Simulation summary

Crystal, Space group, System, Theory, Result
CaSn2ZnO4, I4mm, +1% biaxial strain in the (001) plane, PET-OMAD-S+D3(BJ) (machine-learned potential), energy relative to the unstrained structure 1.391 meV/atom; mean in-plane stress σ∥ (positive = tensile) 1.322 GPa
AlB2N2P, Cm, -0.5% uniaxial strain along [001], PBE+D3(BJ), energy relative to the unstrained structure 0.060 meV/atom; uniaxial stress (tension positive) -0.147 GPa
Cu2CdTiS4, I-42m, "-2.25% biaxial strain in the (110) plane, other dimensions held", PBEsol, energy relative to the unstrained structure 11.73 meV/atom; mean in-plane stress σ∥ (positive = tensile) -4.485 GPa
In5GaPAs5, P3m1, "+1.5% biaxial strain in the (0001) plane, other dimensions held", PET-OMat-S+D3(BJ) (machine-learned potential), energy relative to the unstrained structure 5.012 meV/atom; mean in-plane stress σ∥ (positive = tensile) 1.905 GPa
W3MoS8, P-6m2, -1.5% biaxial strain in the (0001) plane, CHGNet 0.3.0+D3(BJ) (machine-learned potential), energy relative to the unstrained structure 6.130 meV/atom; mean in-plane stress σ∥ (positive = tensile) -3.141 GPa
monoclinic Ga2O3, -, -2% biaxial strain in the (100) plane, GFN1-xTB (tight binding), energy relative to the unstrained structure 4.506 meV/atom; mean in-plane stress σ∥ (positive = tensile) -3.291 GPa
4H-SiC, -, +2.4% uniaxial strain along [1-100], MACE-MPA-0 (machine-learned potential), energy relative to the unstrained structure 7.821 meV/atom; uniaxial stress (tension positive) 9.955 GPa
K2SnTe3, Cmce, -0.75% biaxial strain in the (010) plane, PBE, energy relative to the unstrained structure 0.552 meV/atom; mean in-plane stress σ∥ (positive = tensile) -0.247 GPa
Cs4InNbBr12, R-3m, -0.8% uniaxial strain along [11-20], PBE, energy relative to the unstrained structure 0.104 meV/atom; uniaxial stress (tension positive) -0.075 GPa
TaSiC2, P3m1, -2.4% biaxial strain in the (0001) plane, PET-OMat-S (machine-learned potential), energy relative to the unstrained structure 18.51 meV/atom; mean in-plane stress σ∥ (positive = tensile) -10.37 GPa
Ba2RuTaO6, Fm-3m, +2% uniaxial strain along [001], PET-OMat-S (machine-learned potential), energy relative to the unstrained structure 3.281 meV/atom; uniaxial stress (tension positive) 3.762 GPa
gamma-CuBr, F-43m, -1% uniaxial strain along [111], optB86b-vdW, energy relative to the unstrained structure 0.288 meV/atom; uniaxial stress (tension positive) -0.406 GPa
perovskite KZnF3, Pm-3m, -1% uniaxial strain along [001], PBEsol, energy relative to the unstrained structure 0.614 meV/atom; uniaxial stress (tension positive) -1.147 GPa
In2GaSb3, Imm2, "-4.5% uniaxial strain along [010], other dimensions held", PET-MAD-S 1.6 (machine-learned potential), energy relative to the unstrained structure 17.77 meV/atom; uniaxial stress (tension positive) -3.933 GPa
ordered W0.75Mo0.25O3, I4mm, "+2.4% biaxial strain in the (001) plane, other dimensions held", PBEsol, energy relative to the unstrained structure 24.83 meV/atom; mean in-plane stress σ∥ (positive = tensile) 11.86 GPa
VHf2NbC4, Pmmm, -2% biaxial strain in the (001) plane, MACE-MPA-0 (machine-learned potential), energy relative to the unstrained structure 17.07 meV/atom; mean in-plane stress σ∥ (positive = tensile) -12.29 GPa
HfMoN2, P-3m1, -1% biaxial strain in the (0001) plane, PET-OMat-S (machine-learned potential), energy relative to the unstrained structure 2.413 meV/atom; mean in-plane stress σ∥ (positive = tensile) -3.422 GPa
ordered Ge0.25Si0.75O2, Cmmm, -0.5% biaxial strain in the (001) plane, PBEsol, energy relative to the unstrained structure 0.745 meV/atom; mean in-plane stress σ∥ (positive = tensile) -2.444 GPa
NaCuSe, P4/nmm, +2.4% uniaxial strain along [110], PBEsol, energy relative to the unstrained structure 1.183 meV/atom
Pd3Nb2Se8, Pbam, "+2% biaxial strain in the (001) plane, other dimensions held", PET-MAD-S 1.6 (machine-learned potential), energy relative to the unstrained structure 2.454 meV/atom; mean in-plane stress σ∥ (positive = tensile) 0.905 GPa
LiC, Immm, +3% biaxial strain in the (001) plane, MACE-MPA-0 (machine-learned potential), energy relative to the unstrained structure 8.692 meV/atom; mean in-plane stress σ∥ (positive = tensile) 3.602 GPa
Pb6SeS5, C2/m, -0.75% biaxial strain in the (010) plane, PET-OMat-S (machine-learned potential), energy relative to the unstrained structure 0.846 meV/atom; mean in-plane stress σ∥ (positive = tensile) -0.668 GPa
Mn2AlB2 MAB phase, Cmmm, "+2.4% uniaxial strain along [100], other dimensions held", CHGNet 0.3.0 (machine-learned potential), energy relative to the unstrained structure 3.567 meV/atom; uniaxial stress (tension positive) 5.185 GPa
Cd5ZnS5Se, P2, -1.5% uniaxial strain along [001], Stillinger-Weber (force field), energy relative to the unstrained structure 1.471 meV/atom; uniaxial stress (tension positive) -1.275 GPa